Simulation summary

TASK run on Al7Sb5As2 in R3m, biaxial ε∥ = -2%, (0001) plane finished: hole eff. mass (directional harmonic avg.) = 0.304 m0